Computed values

- amorphous SiO$_{2}$ with 4.1 OH groups/nm², Cl atom (bonded to In; accepting an H bond from O) of intact adsorbed InCl3, surface coverage 0.69 nm⁻²: HSE06 ΔSCF on r²SCAN+rVV10 geometries (remark: not checked against measurements; one small patch, and a learned potential made the glass; the surface is metastable, as it has a lower form) Cl 2p3/2 binding energy minus that of Cl bonded to In in gaseous InCl$_{3}$ -0.96 eV
- (0001) face of ruthenium with 25% of its hcp hollows filled by oxygen in a 2×2 superstructure, Cl atom (bonded to 3 Ru of the surface) of reacted ClF3 (split into Cl (on Ru) and 3 × F (on Ru)), surface coverage 0.99 nm⁻²: r²SCAN ΔSCF on r²SCAN+rVV10 geometries (remark: not checked against measurements; other products may be lower) Cl 2p3/2 binding energy shift relative to Cl bonded to 3 F in gas-phase ClF$_{3}$, with the work function of the adsorbate-free surface added -9.09 eV, initial-state Cl 2p3/2 CLS vs Cl bonded to 3 F in ClF$_{3}$(g), after adding Φ of the adsorbate-free surface -4.91 eV, relaxation contribution to the Cl 2p3/2 chemical shift relative to Cl bonded to 3 F in the free ClF$_{3}$ molecule, after addition of the adsorbate-free substrate's work function -4.18 eV
- bare, unpassivated (0001) surface of the α polymorph of Al$_{2}$O$_{3}$, Cl atom (bonded to Hf) of intact adsorbed HfCl4, surface coverage 0.73 nm⁻²: r²SCAN ΔSCF on r²SCAN+rVV10 geometries (remark: not checked against measurements; at best metastable, as a reacted form is lower) Cl 2p3/2 binding energy minus that of Cl bonded to Hf in gaseous HfCl$_{4}$ -2.81 eV, initial-state part of BE(Cl 2p3/2) − BE(2p3/2 of Hf-bonded Cl in HfCl$_{4}$ gas) -1.74 eV, Cl 2p3/2 final-state shift (screening part only) vs. Hf-bonded Cl in HfCl$_{4}$(g) -1.07 eV